Q: What does r2SCAN+rVV10 give for the reaction C2H4(g) → C2H4* (addition to dangling bonds; one C atom bonds to each site) at the two atoms of one dimer (bare Ge and bare Ge) on otherwise H-passivated Ge(001)-2×1 surface (2.56 nm² cell)?
A: The TS bond distance C-Ge, shorter of the two bonds formed in the reaction is 2.19 Å, the distance between C and Ge at the transition state, the longer of two bonds the reaction forms is 2.88 Å and the lower bound on ν_imag at the transition state is 159 1/cm.